Ca2LaAu2, film, in (101) orientation,, slab thickness of about 8 Å, surface indexed in the ordered cell by rMS-RPBEl => average DOS within approximately ±0.2 eV of the Fermi level 0.844 states/eV per atom
Li2AuSn2 (I41/amd), (001) surface, 14.7 Å film by r2SCAN meta-GGA => average DOS within approximately ±0.2 eV of the Fermi level 0.399 states/eV per atom
SrZn2, (10-11) film, about 14 Å thick, with Eu for the outermost Sr by r2SCAN meta-GGA => average DOS within approximately ±0.2 eV of the Fermi level 0.790 states/eV per atom, near-EF spin polarization 12.94 %, largest single-site spin moment (m_max) 6.982 μ_B
MgAg2TeSe4(110) slab (#74), 11.1 Å slab by v2-sregTM => average DOS within approximately ±0.2 eV of the Fermi level 0.420 states/eV per atom
RuRh2Pt (I-4m2), (100) surface, 7.6 Å film by r2SCAN meta-GGA => average DOS within approximately ±0.2 eV of the Fermi level 1.662 states/eV per atom
SmCuO2 (R-3m) by DFT (PBEsol) => average DOS within approximately ±0.2 eV of the Fermi level 1.393 states/eV per atom, Fermi velocity averaged over the Fermi surface 0.644 10⁵ m/s, near-EF spin polarization 100 %, largest single-site spin moment (m_max) 5.058 μ_B
Pd3Te2(110) slab (#63), 3.7 Å slab by DFT-LDA (remark: doubtful) => average DOS within approximately ±0.2 eV of the Fermi level 0.594 states/eV per atom
PtNiSb4(110) slab (#10), 12.6 Å slab by r2SCAN+rVV10 => average DOS within approximately ±0.2 eV of the Fermi level 0.275 states/eV per atom
SrRhBi(010) slab (#11), 6.8 Å slab by HSE06 hybrid DFT => average DOS within approximately ±0.2 eV of the Fermi level 0.658 states/eV per atom
MoFe2Al(110) slab (#225), 10.2 Å slab by r2SCAN meta-GGA (remark: not the ground state; doubtful) => average DOS within approximately ±0.2 eV of the Fermi level 0.945 states/eV per atom, near-EF spin polarization -24.74 %, largest single-site spin moment (m_max) 1.954 μ_B
U2N2Te (I4/mmm), (101) surface, 7.3 Å film by r2SCAN meta-GGA => average DOS within approximately ±0.2 eV of the Fermi level 0.540 states/eV per atom, near-EF spin polarization 100 %, largest single-site spin moment (m_max) 1.706 μ_B
Y2Pd2In (#127) by r2SCAN+SOC (remark: doubtful) => average DOS within approximately ±0.2 eV of the Fermi level 0.444 states/eV per atom